Computed values

Compound & Space group & Functional & ΔE$_{f}$ [eV atom⁻¹] \\
\hline
Fe1 N2 Ti3 & P6$_{3}$/mmc, No. 194 & DFT (PBEsol) & -1.29 \\
Fe3GaO4F4 & Pm & r2SCAN+U & -2.19 \\